Q: What does HSEsol give for Mn2Co4In3Ga3 [I4/mmm, tetragonal] (remark: doubtful)?
A: The energy relative to the composition-weighted average of MnCo2Ga3 and MnCo2In3 in their P4/mmm forms is 45.38 meV/atom.